{"compound": "BiLaNi", "space_group": "F-43m", "system": "(110) surface, thickness t = 4.7 Å", "method": "HSE06", "ionisation energy [eV]": 3.40}
{"compound": "F6FeY", "space_group": "Fm-3m", "method": "PBEsol", "cell volume per atom [Å³ per atom]": 17.2}